HSE06 on r2SCAN geometries predicts that a Zn atom (bonded to 5 O; 3.55 Å from the defect) at interstitial H (charge -1; as a hydroxyl; nearest metals Zn at 2.4 Å, Zn at 2.4 Å, In at 2.6 Å, Zn at 2.7 Å and In at 2.9 Å) in amorphous In-Zn-O with In:Zn = 1:5 (remark: such values missed their lab check; a learned potential made the glass; it may ionize in a larger cell; metals trap two of the electrons, and in HSE06 such forms are almost never as stable as charge +1) has a nuclear quadrupole coupling constant C_Q of ⁶⁷Zn of -16.8 MHz. RPBE//rev-vdW-DF2 predicts that the reaction Si(CH3)3(N(C(CH3)(NCH(CH3)2))(CH(CH3)2))* → Si(CH3)2(N(C(CH3)(NCH(CH3)2))(CH(CH3)2))* + CH3* on Co(0001) has a TS energy vs. gas-phase reactant of 3.86 eV. optB88-vdW//rev-vdW-DF2 predicts that the reaction Rh(acac)(cod)* → Rh(cyclo[CH2CH2CHCHCH2CHCHCH])(acac)* + H* on Rh(211) precovered with 7.9 NH per nm² (1.78 nm² cell, acac: acetylacetonate, cod: 1,5-cyclooctadiene) (remark: the same calculation in rev-vdW-DF2 missed its lab check on clean surfaces' barriers; the surface itself rearranges; the clean surface was searched harder than the layer; it binds differently on the clean surface) has a TS energy shift, covered minus clean surface, gas-referenced of 2.71 eV. DD-PBE0 on r2SCAN geometries predicts that an extra Mn atom in organosilicate glass (SiCOH) with CH2 as a quarter of its bridges (Fermi level at mid-gap) (remark: not checked against measurements; the glass is a bond-switching model; no lower charge was tried) has a q of the most stable charge state of 1 e. PBEsol ΔSCF on r2SCAN+rVV10 geometries predicts that a C atom (in C7H11HfO2; bonded to H, 2 C and Hf; one of 4 alike) of the adsorbed product of the step O-Hf(MeCp)2(OMe)* + H2O → O-Hf(MeCp)(OH)(OMe)* + MeCpH (earlier: Hf(MeCp)2Me(OMe) binds at O-H and loses Me as CH4) on α-cristobalite SiO2(101) slab with single (Q3) silanols at a coverage of 4.9 nm⁻² (surface concentration Γ = 0.61 nm⁻²) (remark: not checked against measurements; the product may have lower forms) has a core-level C 1s binding-energy shift (relative to C bonded to H, 2 C and Hf in gaseous Hf(MeCp)2Me(OMe), a mean over 4 such atoms) of 0.58 eV. HSE06 on r2SCAN geometries gives an O atom (bonded to 1 Ga and 3 Zn at 1.91 to 2.08 Å) in amorphous Ga-Zn-O with Ga:Zn = 1:1 (defect-free quenched configuration #7) (remark: such values missed their lab check; a learned potential made the glass) a NQCC C_Q for ¹⁷O of 1.73 MHz. DD-PBE0 on r2SCAN geometries gives a single Fe impurity in OSG (SiCOH) with a CH3/Si ratio of 1 (net charge +1, mean of the cells) (remark: not checked against measurements; the glass is a bond-switching model) an overall barrier to travel 10 Å from the most stable position of 0.95 eV. ωB97M-V/SMD//B3LYP-D4 with 12 explicit outer waters gives Bi(C2H7NO)(OH)(H2O)3²⁺ (aq) (pentagonal pyramidal, singlet, ligand bound by 1 alcohol OH and 1 amine N, protonated at coordinated alcohol O; ligand, in any protonation state: ethanolamine) a summed IAO partial charge of the outer waters of 0.29 e.